[DFT (PBEsol)] Mn7Ni (Pmmm), +4.5% biaxial strain in the (001) plane (remark: doubtful): d_max from Ni to its first coordination shell = 2.583 angstrom, out-of-plane strain normal to (001) = -4.060 %
[DFT (r2SCAN)] Al2NiSc (Cmcm, No. 63), ε_[100] = +1.2%, uniaxial: d_max from Ni to its first coordination shell = 2.937 angstrom, ⟨ε⊥⟩ = -0.387 %